Simulation summary

Compound & Symmetry & Functional & E$_{f}$ [eV per atom] \\
\hline
CsMnBi & P4/nmm & r2SCAN+rVV10 & -0.4 \\